Computed values

1. gaseous VCpF⁺, triplet, cation of: (cyclopentadienyl)fluorovanadium: ωB97X-D3(BJ) Hirshfeld charge on the V atom 0.75 e, Hirshfeld charge on the cyclopentadienyl ligand 0.42 e, Hirshfeld charge on the F atom -0.18 e, Hirshfeld spin population on the V atom 1.99, Hirshfeld spin population on the cyclopentadienyl ligand 0.03, Hirshfeld spin population on the F atom -0.02
2. protolytic equilibrium [Sn(C₆H₄O₂)(OH)₂(H₂O)₂] ⇌ [Sn(C₆H₄O₂)(OH)₃(H₂O)]⁻ + H⁺ in aqueous medium, ligand, in any protonation state: catecholate: r2SCAN-D4/SMD//B3LYP-D4 with 12 explicit outer waters (remark: the same calculation in ωB97M-V/SMD missed its lab check; the method's mean absolute error on like measurements is 2.6 log units) pKa at 25 °C 3.1
3. ordered ZnSe₀.₂₅S₀.₇₅ [P4̄3m, #215], strontium dopant on a zinc site (SrZn), ordered compound, μ_i set to the pure elements: rev-vdW-DF2 with HSE06 band edges (remark: not converged with the cell's size; not checked against measurements) formation energy with Fermi level in mid gap -1.00 eV, most stable charge with Fermi level in mid gap 0.00 e
4. single Nb atom adsorbed on Rh(100): transition-state theory on r2SCAN+rVV10 (remark: this method missed its lab check on barriers; the adatom is metastable, as it's lower once it enters or rearranges the surface; the program warned about an electronic state) rate per path of hopping in the easiest direction (25 °C) 1.3e-06 s⁻¹, rate per path of hopping in the easiest direction (100 °C) 0.0059 s⁻¹, rate per path of hopping in the easiest direction (250 °C) 90 s⁻¹, rate per path of hopping in the easiest direction (400 °C) 19000 s⁻¹
5. cubic SrTiO3 [Pm-3m], Au on Ti's site: r2SCAN with HSE06 band edges (remark: a charge may not be stable; such peaks were too low in GaN) emission peak if radiative (hole capture at charge 0) 0.92 eV
6. initially adsorbate-free Mo(110) slab with F added at an areal density of 1.2 nm⁻², recoil ejection of F from the surface, outermost F atom with 3 F-Mo bonds to the surface, recoil along the outward surface normal, 0.84 nm² cell, 0 K: r2SCAN+rVV10 on r2SCAN geometries (remark: the same calculation in r2SCAN missed its lab check on differences between elements' cohesive energies) frozen-atom removal energy (to take neutral F far away with every atom frozen) 5.29 eV
7. α-quartz SiO2(0001) with 9.7 geminal silanols per nm², band of the O-H stretch of hydrogen-bonded OH bonded to Si (3 modes per cell) at the reacting site after the step O-H* + HfCl4 → O-HfCl3* + HCl, 1.4 nm² cell: rev-vdW-DF2 (remark: such values missed their lab check in r2SCAN+rVV10; the product may have lower forms) harmonic wavenumber (intensity-weighted mean) 3188 cm-1
8. gaseous chlorine (Cl2), Cl atom (bonded to Cl; one of 2 alike), isolated-molecule calculation: all-electron r2SCAN ΔSCF on r2SCAN+rVV10 geometries core-level Cl 2p3/2 binding-energy shift (relative to Cl bonded to H in gaseous HCl) 0.51 eV
9. saddle point for the gas-phase B(CH₃)₃ + HI → BI(CH₃)₂ + CH₄ protonolysis reaction, reaction path with 2S+1 = 1: ωB97X-D3(BJ) B-C distance (breaking bond) 1.72 Å, B-C Mayer bond order (breaking bond) 0.83, H-I distance (breaking bond) 1.86 Å, H-I Mayer bond order (breaking bond) 0.49, B-I distance (forming bond) 2.60 Å, B-I Mayer bond order (forming bond) 0.50
10. commensurately grown Si₀.₅Ge₀.₅ on the (001) surface of silicon, Si atom (bonded to 2 Si at 2.36 to 2.37 Å and 1 Ge at 2.56 Å; 2.0 Å from the defect's centre; 0.8 Å into the Si from the interface) at a Ge vacancy (charge 0; 0.7 Å into the Si0.5Ge0.5 from the interface) in a stack: HSE06 ΔSCF (remark: atoms' shifts narrowly missed their lab check; one small model of the interface; includes a wider rearrangement of the stack; atoms move off their sites; the frozen core made Si's shifts 12% too large in test molecules; includes this model's interface dipole) core-level Si 2p binding-energy shift (relative to the mean line inside the Si0.5Ge0.5 without the defect) 0.08 eV
11. tungsten(IV) sulfide [P6₃/mmc, #194], 2H structure, tensile strain applied along [101̄0], other strain components free to relax: r2SCAN+rVV10 distance between the W-S neighbours that the load stretches most (at 0% tensile strain) 2.406 Å, distance between the W-S neighbours that the load stretches most (at 1% tensile strain) 2.415 Å, distance between the W-S neighbours that the load stretches most (at 2.5% tensile strain) 2.427 Å, distance between the W-S neighbours that the load stretches most (at 5% tensile strain) 2.451 Å, distance between the W-S neighbours that the load stretches most (at 7.5% tensile strain) 2.476 Å, distance between the W-S neighbours that the load stretches most (at 10% tensile strain) 2.504 Å
12. amorphous InGaZnO4 (cooled at 3 K/ps), O atom (bonded to 2 In and 1 Zn; 3.51 Å from the defect) at an O vacancy (charge +2; the missing O was bonded to 2 Ga and 2 Zn; nearest metals Ga at 2.1 Å, Zn at 2.2 Å, Zn at 2.3 Å, Ga at 2.4 Å and In at 3.4 Å): r2SCAN (remark: not checked against measurements; a learned potential made the glass; without the cell's charged background, about 0.2 eV higher per unit of positive charge; with the core hole its sign may differ) initial-state O 1s binding-energy shift (relative to its element's mean in the defect-free film) -0.15 eV, initial-state O 1s binding-energy shift (relative to the same atom without the defect) -0.18 eV